First-principles data

An I substitutional on Br in ordered Cs0.75Rb0.25Br (Im-3m) (1 in 16) was studied in r²SCAN, where its cell parameter a equals 8.610 angstrom, its avg. dopant–NN distance (8 neighbors) equals 3.804 angstrom and its volumetric strain based on volume per atom equals 1.498 %.
P substituting for S (site 1 of 3) in In2S3 (P-1) (1 in 18) was studied in PBEsol, where its cell parameter a equals 3.899 angstrom, its lattice parameter b equals 6.353 angstrom, its c equals 9.396 angstrom, its avg. dopant–NN distance (4 neighbors) equals 2.585 angstrom and its volumetric strain based on volume per atom equals -0.262 %.
Within HSE06, an As substitutional on Al in YAlO3 (Pnma) (1 in 8) is found to have a cell parameter a of 5.416 angstrom, a lattice parameter b of 7.433 angstrom, a c of 5.203 angstrom, an avg. dopant–NN distance (6 neighbors) of 2.077 angstrom and a volumetric strain based on volume per atom of 3.401 %.
ZnN2F2 (C2/m) was studied in r2SCAN+D3(BJ), where its cell parameter a equals 5.481 angstrom, its lattice parameter b equals 3.165 angstrom and its c equals 7.948 angstrom.
Within r²SCAN, Cd substituting for Ca in Ca2PdAu (P4/mmm) (1 in 16) is found to have a cell parameter a of 3.557 angstrom, a c of 7.019 angstrom, an avg. dopant–NN distance (14 neighbors) of 3.205 angstrom and a volumetric strain based on volume per atom of -1.267 %.
A S substitutional on P (site 1 of 3) in Ga6NP3As2 (P1) (1 in 6) was studied in r²SCAN, where its cell parameter a equals 3.834 angstrom, its lattice parameter b equals 6.577 angstrom, its c equals 10.09 angstrom, its avg. dopant–NN distance (4 neighbors) equals 2.477 angstrom and its volumetric strain based on volume per atom equals 1.095 %.
A Pd substitutional on Al in Al6Ge5 (R-3c) (1 in 24) was studied in r²SCAN, where its cell parameter a equals 11.45 angstrom, its c equals 11.62 angstrom, its avg. dopant–NN distance (5 neighbors) equals 2.624 angstrom and its volumetric strain based on volume per atom equals -0.620 %.
Within HSE06, KHI2 (I4/mcm) is found to have a cell parameter a of 8.070 angstrom, a c of 8.873 angstrom, a mass per unit volume of 3.378 g/cc, an average nearest-neighbor distance of 2.363 angstrom and an average nearest-neighbor distance around K (CN = 8) of 3.736 angstrom.
Within r²SCAN, Nb2Au (I4/mcm) is found to have a cell parameter a of 6.492 angstrom, a c of 5.222 angstrom, a mass per unit volume of 11.55 g/cc, an average nearest-neighbor distance of 2.649 angstrom and an average nearest-neighbor distance around Nb (CN = 5) of 2.782 angstrom.
rock-salt AlAs (Fm-3m) was studied in r²SCAN, where its cell parameter a equals 5.258 angstrom, its mass per unit volume equals 4.655 g/cc, its average nearest-neighbor distance equals 2.629 angstrom and its average nearest-neighbor distance around As (CN = 6) equals 2.629 angstrom. Experiment gives AlAs (zincblende, F-43m) a density of 3.76 g/cm³.
Within r²SCAN, BaPd3Ge (Imma) is found to have a cell parameter a of 5.770 angstrom, a lattice parameter b of 9.383 angstrom and a c of 8.050 angstrom.
A (111) film of Mn3Rh (about 8 Å thick) was studied in PBEsol, where its cell parameter a equals 5.023 angstrom, its average nearest-neighbor distance equals 2.340 angstrom and its vertical distance between the top and bottom atoms equals 6.230 angstrom.
Within r²SCAN, InGaAl3Sb5 (P1) is found to have a cell parameter a of 4.412 angstrom, a lattice parameter b of 6.241 angstrom and a c of 11.69 angstrom.
In4N2PAs (P1) was studied in r²SCAN, where its cell parameter a equals 3.860 angstrom, its lattice parameter b equals 6.712 angstrom, its c equals 6.843 angstrom, its mass per unit volume equals 5.874 g/cc, its average nearest-neighbor distance equals 2.286 angstrom and its average nearest-neighbor distance around As (CN = 4) equals 2.558 angstrom.
Within r²SCAN, an ultrathin sheet of SnAsTe3 is found to have a cell parameter a of 4.132 angstrom and a vertical distance between the top and bottom atoms of 7.136 angstrom.
Within r²SCAN, TaW7 (Pm-3) is found to have a cell parameter a of 5.080 angstrom.
A Li substitutional on Ga (12-fold site) in ZrIrGa5 (P4/mmm) (1 in 20) was studied in r²SCAN, where its cell parameter a equals 4.216 angstrom, its c equals 6.677 angstrom, its avg. dopant–NN distance (12 neighbors) equals 2.884 angstrom and its volumetric strain based on volume per atom equals -0.618 %.
Within r²SCAN, a Sr substitutional on Ba (16-fold site) in Ba5Al6 (P-6m2) (1 in 15) is found to have a cell parameter a of 6.066 angstrom, a c of 11.23 angstrom, an avg. dopant–NN distance (16 neighbors) of 3.945 angstrom and a volumetric strain based on volume per atom of -0.634 %.
A Zn substitutional on Mg in Mg2AgAlS4 (I-42m) (1 in 10) was studied in r²SCAN, where its cell parameter a equals 5.702 angstrom, its c equals 10.73 angstrom, its avg. dopant–NN distance (4 neighbors) equals 2.356 angstrom and its volumetric strain based on volume per atom equals -0.746 %.
Within r²SCAN, Mg2Rh3Si (Cmmm) is found to have a cell parameter a of 4.239 angstrom, a lattice parameter b of 12.73 angstrom, a c of 6.126 angstrom, a mass per unit volume of 7.745 g/cc, an average nearest-neighbor distance of 2.552 angstrom and a smallest interatomic separation of 2.488 angstrom.
NbPd2 (Immm) was studied in r²SCAN, where its cell parameter a equals 2.829 angstrom, its lattice parameter b equals 3.925 angstrom and its c equals 8.417 angstrom.
A Rh substitutional on Co in Mn2CoAl (F-43m) (1 in 8) was studied in r²SCAN, where its cell parameter a equals 5.933 angstrom, its avg. dopant–NN distance (8 neighbors) equals 2.616 angstrom and its volumetric strain based on volume per atom equals 1.345 %.
Within r²SCAN, a Sn substitutional on P (site 1 of 2) in ZnP2 (Pna21) (1 in 16) is found to have a cell parameter a of 9.325 angstrom, a lattice parameter b of 5.157 angstrom, a c of 5.047 angstrom, an avg. dopant–NN distance (4 neighbors) of 2.563 angstrom and a volumetric strain based on volume per atom of 2.833 %.
Within r²SCAN, a S substitutional on O (site 2 of 4) in ScCu4In3O8 (P2/m) (1 in 16) is found to have a cell parameter a of 5.728 angstrom, a lattice parameter b of 3.321 angstrom, a c of 11.52 angstrom, a mean distance between the dopant and the closest atom of 2.117 angstrom and a volumetric strain based on volume per atom of 1.634 %.